Crystal; Symmetry; Case; Functional; Result
CMo2; P-3m1; -; HSE06 hybrid DFT; "density of states N(E) averaged over approximately EF ± 0.2 eV 0.385 states/eV per atom; mean Fermi speed 7.653 10⁵ m/s"
ScTiIr2; Cmmm; on the lattice of ScHfIr2; r2SCAN meta-GGA; "density of states N(E) averaged over approximately EF ± 0.2 eV 0.606 states/eV per atom; mean Fermi speed 4.149 10⁵ m/s; orientationally averaged unscreened plasma frequency 4.496 eV; orientationally averaged ρλ figure of merit 12.35 10⁻¹⁶ Ω m²"
TiTaGaC; P-3m1; on the lattice of HfTaGaC; DFT (PBEsol); density of states N(E) averaged over approximately EF ± 0.2 eV 0.332 states/eV per atom
VPd2Au; P4/mmm; -1.5% uniaxial strain along [100]; HSE06 hybrid DFT; "density of states N(E) averaged over approximately EF ± 0.2 eV 0.687 states/eV per atom; mean Fermi speed 4.824 10⁵ m/s; uniaxial tensile stress (negative in compression) -0.645 GPa"